Simulation summary

Q: What does rSCAN give for a 2D sheet of MgH4ZnO4?
A: The E_vac − E_CBM is 1.09 eV.

Task: estimate the PBE+D3(BJ) result for a 2D sheet of SiV2MoO10 in No. 81 (1-layer).
Answer: E_vac − E_CBM 6.36 eV

Q: What does PBE give for the HfZrO4 (100) surface in No. 4 (5.0 Å thin film)?
A: The E_vac − E_CBM is 3.94 eV.

Task: estimate the PBEsol result for the (001) surface of CaI2 in Pnnm (4.5 Å film).
Answer: E_vac − E_CBM 2.65 eV

Task: estimate the PBE result for a (110) thin film of InAs (about 9 Å thick, with phosphorus in place of the outermost arsenic).
Answer: E_vac − E_CBM 4.19 eV

Q: What does PBE0@PBE give for the cubic BaCl2 (111) surface (4.3 Å thin film)?
A: The E_vac − E_CBM is 1.35 eV.

Q: What does PBE+D3(BJ) give for the (110) surface of KF in Fm-3m (9.4 Å film)?
A: The E_vac − E_CBM is 0.94 eV.

As measured, HfO2 (phase not stated) has an electron affinity of 2.7 eV.
Task: estimate the LDA result for the rutile HfO2 (001) surface (11.2 Å thin film).
Answer: E_vac − E_CBM 2.40 eV

Q: What does PBE give for the Hf5Te4 (001) surface in No. 87 (3.8 Å thin film)?
A: The E_vac − E_CBM is 3.73 eV.

Task: estimate the r2SCAN result for the Sc2S2Se (100) surface in No. 119 (5.7 Å thin film).
Answer: E_vac − E_CBM 5.05 eV

Task: estimate the PBE result for the (010) surface of Sc2InN3 in Immm (9.2 Å film).
Answer: E_vac − E_CBM 2.87 eV

Task: estimate the PBEsol result for the cristobalite-type GeO2 (001) surface in No. 92 (7.3 Å thin film).
Answer: E_vac − E_CBM 6.02 eV

Q: What does PBE+D4 give for the GaAlN2 (11-20) surface in No. 156 (7.9 Å thin film)?
A: The E_vac − E_CBM is 3.50 eV.

Task: estimate the HSE06@PBE result for a sheet of Sn2SeS3.
Answer: E_vac − E_CBM 5.09 eV

Task: estimate the r2SCAN result for the CdSiBi2 (110) surface in No. 122 (6.9 Å thin film).
Answer: E_vac − E_CBM 4.44 eV

Q: What does HSE06@PBE give for the SiGeO4 (100) surface in No. 113 (4.4 Å thin film)?
A: The E_vac − E_CBM is 3.62 eV.